W(110) (clean surface), surface W atom (bonded to 10 W, and to Cl of the adsorbate; level with the adsorbate-free surface's top heavy atom; one of 7 alike) beside reacted WCl6 (split into Cl4W (on W) and 2 × Cl (on W)), areal coverage of 0.88 per square nanometer; r2SCAN+rVV10 (remark: other products may be lower); minimum W–W bond length 2.64 angstrom; maximum W–W bond length 3.24 angstrom; tungsten–chlorine bond distance to the adsorbate 2.49 angstrom